According to DFT-PBEsol, a Ni_i center in CuAu-I ordered In0.5Ga0.5As (ordered alloy, lowest-energy configuration along the migration path) (remark: a rival form or path lies close; not checked against measurements) has a lowest principal value of the elastic dipole (positive if it expands the crystal) (charge 0) of 0.1 eV, a middle principal value of the elastic dipole (positive if it expands the crystal) (charge 0) of 2.7 eV and a highest principal value of the elastic dipole (positive if it expands the crystal) (charge 0) of 5.2 eV.
According to r2SCAN on r2SCAN+rVV10 geometries, a free-standing (110) slab of monoclinic (P21/c) ZrO2 with 8 cation layers (H2O coverage of 2 per 39 Å² on each side) (remark: not checked against measurements) has an energy relative to the bulk monoclinic (P21/c) phase and free H2O at 0 K of 51.9 meV per cation.
At the r2SCAN ΔSCF on r2SCAN+rVV10 geometries level, a C atom (bonded to 2 C and F) of intact adsorbed hexafluorobutadiene on hydroxyl-covered monoclinic HfO2(-111) with OH densities of 2.3 nm⁻² (terminal) and 2.3 nm⁻² (bridging) (areal coverage of 0.76 per square nanometer) (remark: its lab check passed, but had no case like this; a bond of the surface opens) shows a core-level C 1s binding energy (from the vacuum level of the adsorbate-free surface, calibrated to one measured line) of 292.24 eV.
According to RPBE on rescaled rev-vdW-DF2 geometries, substitutional Sn on one Si site 0.4 Å below the Si-terminated TaSi2(10-12) surface (remark: the same calculation in rev-vdW-DF2 missed its lab check on pure metals) has a substitution energy (Sn taken from solid α-Sn, Si returned to solid Si) of -0.16 eV and a segregation energy (from the like site 4.2 Å deep, negative if this site is favored) of -1.97 eV.
At the rev-vdW-DF2 with HSE06 band edges level, a Zr_Sn center in rutile tin dioxide (using elemental reference phases for the atomic chemical potentials) (remark: not checked against measurements) shows a formation energy with Fermi level in mid gap of -5.01 eV and a most stable charge with Fermi level in mid gap of 0.00 e.
According to CCSD(T)//ωB97X-D3(BJ), the gas-phase electron-impact dissociative ionization e + ReCl3 → ReCl2⁺ + Cl + 2e (remark: not checked against measurements) has a thermochemical threshold energy at 0 K of 12.13 eV.
According to PBEsol ΔSCF on r2SCAN+rVV10 geometries, a surface O atom (bonded to H and 2 Al, and to Zn of the adsorbate; donating 2 H bonds to O; level with the adsorbate-free surface's top heavy atom; one of 2 alike) beside the adsorbed product of the step O-H* + ZnEt2 → O-ZnEt* + C2H6 on hydroxyl-terminated α-Al2O3(0001) at a bridging OH coverage of 15.3 nm⁻² (areal coverage of 0.73 per square nanometer) (remark: its lab check passed, but had no case like this; the product may have lower forms) has a core-level O 1s binding energy (from the vacuum level of the adsorbate-free surface, calibrated to one measured line) of 535.43 eV and a core-level O 1s binding-energy shift (relative to the substrate's own line) of 1.09 eV.
At the DFT-HSE06 level, a Si vacancy (V_Si) near the interface of a coherent Si0.75Ge0.25 film on Si(001) (7.6 Å deep in Si0.75Ge0.25 from interface 1, site coordinated by 1 Ge and 3 Si) (remark: one site in one model; this method missed its lab check) shows an effective correlation energy U (charge +1) of 0.06 eV, an effective correlation energy U (charge 0) of 0.71 eV and an effective correlation energy U (charge -1) of 0.18 eV.
At the PBEsol + Boltzmann transport with a constant mean free path level, C14 HfOs2 (r2SCAN-relaxed structure) (remark: the same calculation in r2SCAN missed its lab check) shows an ordinary weak-field Hall coefficient at 295 K (negative if electron-like) (field along a) of 0.495 ×10⁻¹⁰ m³/C, an ordinary weak-field Hall coefficient at 295 K (negative if electron-like) (field along c) of -2.80 ×10⁻¹⁰ m³/C and an ordinary weak-field Hall coefficient at 295 K (negative if electron-like) (averaged over directions) of -0.602 ×10⁻¹⁰ m³/C.
According to DFT-r2SCAN, an In atom (bonded to 5 O; to 6 O without the defect; 2.49 Å from the defect) at an O vacancy (charge +2; the missing O was bonded to 4 In; nearest metals In at 2.3 Å, In at 2.3 Å, In at 2.5 Å, In at 3.0 Å and In at 3.2 Å) in amorphous ternary oxide containing indium and gallium in a mole ratio of 3 to 1 (remark: not checked against measurements; a learned potential made the glass; includes a lasting rearrangement of the glass; without the cell's charged background, about 0.2 eV higher per unit of positive charge; with the core hole its sign may differ) has an initial-state In 1s binding-energy shift (relative to its element's mean in the defect-free film) of -0.23 eV and an initial-state In 1s binding-energy shift (relative to the same atom without the defect) of 0.01 eV.
According to optB88-vdW//r2SCAN+rVV10, bis(acetylacetonato)dioxomolybdenum adsorbed on amorphous Si3N4 with 4.3 NH2 and 4.3 NH per nm² (2.33 nm² cell) (remark: not checked against measurements; one patch of a glass that a learned potential made; the slab has a lower form) has a molecular adsorption energy (negative if bound) of -1.36 eV.
At the RPBE//r2SCAN+rVV10 level, the reaction Al* + 3 F* + H(Me2amd)(g) → Al vacancy + AlF2(Me2amd)(g) + HF(g) (Me2amd = N,N'-dimethylacetamidinate) at a top Al atom (originally bonded to 5 F) on (11-20) face of alpha-AlF3 (surface area of 1.39 nm² per cell) (remark: r2SCAN+rVV10 missed its lab check on which materials etch) shows an overall reaction energy per atom removed of 1.98 eV.